DFT results

Q: What does r²SCAN+D4 give for S4O12 (P-421c, tetragonal)?
A: The magnitude of the lattice energy is 100.7 kJ mol⁻¹ and the lattice energy without the van der Waals correction is 36.8 kJ mol⁻¹.